First-principles data

Compound  Case  Method  Remark  log10 of the rate constant from the adsorbed state in s⁻¹ at 250 °C
dehydrated amorphous SiO₂ with 1.4 free OH groups per nm² and strained, exposed Si atoms  reaction Si3H8 → SiH2(SiH3)* + SiH3* (opening one of the surface's Si-O bonds), 1.45 nm² cell, gas at 10 Pa  transition-state theory on rev-vdW-DF2//r²SCAN+rVV10  this method missed its lab check on sticking probabilities; one patch of a glass that a learned potential made; the slab has a lower form; with estimated vibrations  1.3
amorphous Al₂O₃ with 7.2 OH/nm²  reaction Mo(CO)6 → Mo(CO)5* + CO at a full inhibitor layer of benzotriazole (bound by benzotriazole + OH* → C6H4N3* + H2O; 3.6 per nm²), less one molecule per cell,, 1.11 nm² cell, gas at 10 Pa  transition-state theory on rev-vdW-DF2//r²SCAN+rVV10  not checked against measurements; one patch of a glass that a learned potential made; the slab has a lower form; with estimated vibrations  -2.5
amorphous Si3N4 with 4.3 NH2 and 4.3 NH per nm²  reaction [C2H2N3]* + HfCl4 → Cl* + [C2H2N3]HfCl3 at a full inhibitor layer of 1,2,4-triazole (bound by triazole + NH2* → C2H2N3* + NH3; 3.4 per nm²), 1.16 nm² cell, gas at 10 Pa  transition-state theory on HSE06-D3(BJ)//r²SCAN+rVV10  not checked against measurements; its edge-sharing tetrahedra may be unusually reactive; one patch of a glass that a learned potential made; the slab has a lower form; with estimated vibrations  -9.2
amorphous HfO₂ with 6.7 OH/nm²  reaction O-H* + HfCp(NMe2)3 → O-Hf(C5H5)(NMe2)2* + HNMe2 (HfCp(NMe2)3 = (cyclopentadienyl)tris(dimethylamido)hafnium) at a full inhibitor layer of hexanethiol (bound by HexSH + OH* → C6H13S* + H2O; 4.2 per nm²), 1.19 nm² cell, gas at 10 Pa  transition-state theory on rev-vdW-DF2//r²SCAN+rVV10  not checked against measurements; from a constrained structure, not a true saddle; one patch of a glass that a learned potential made; with estimated vibrations  -45.4